tetragonal tungsten disilicide (0 0 1) surface, thickness t = 15.7 Å
functional: AM05
surface energy per unit area: 2.85 J/m²

Mg<sub>3</sub>SSe<sub>2</sub> (10-10) surface (P-3m1), thickness t = 13.1 Å
functional: PBEsol
surface energy per unit area: 1.11 J/m²

TaSiC2 (P63mc), (11-20) surface, 4.8 Å film
functional: MACE-MPA-0 (machine-learned potential)
surface energy per unit area: 1.78 J/m²

NiCuO4 (Imma), (110) surface, 4.0 Å film
functional: CHGNet 0.3.0 (machine-learned potential)
surface energy per unit area: 0.53 J/m²

bismuth oxyselenide (1 0 0) surface (I4/mmm), thickness t = 5.8 Å
functional: PBE+D3(BJ)
remark: doubtful: it includes the strain energy of another functional's geometry
surface energy per unit area: 1.04 J/m²

cubic double perovskite BYNO (1 1 0) surface, thickness t = 6.0 Å
functional: MACE-MPA-0 (machine-learned potential)
surface energy per unit area: 1.17 J/m²

In<sub>6</sub>P<sub>3</sub>Sb<sub>2</sub>As (0 1 0) surface (Cm), thickness t = 6.5 Å
functional: PBEsol
surface energy per unit area: 0.54 J/m²

zinc oxide (1 0 0) surface (P4<sub>2</sub>/mnm), thickness t = 11.0 Å
functional: MACE-MPA-0 (machine-learned potential)
surface energy per unit area: 0.57 J/m²

YCo<sub>2</sub>Ge<sub>2</sub> (1 0 0) surface (I4/mmm), thickness t = 7.8 Å
functional: PBEsol
surface energy per unit area: 2.00 J/m²

TiMo<sub>4</sub> (0 1 0) surface (Fmmm), thickness t = 4.5 Å
functional: PBE
surface energy per unit area: 2.56 J/m²

silica (1 0 0) surface (P2<sub>1</sub>), thickness t = 4.3 Å
functional: LDA
remark: doubtful: it includes the strain energy of another functional's geometry
surface energy per unit area: 0.67 J/m²
expt.: SiO2 (amorphous): mean surface energy = 0.27 J/m² (surface enthalpy)

strontium zinc oxide (0 0 1) surface (Pnma), thickness t = 5.6 Å
functional: PET-OMat-S+D3(BJ) (machine-learned potential)
surface energy per unit area: 1.06 J/m²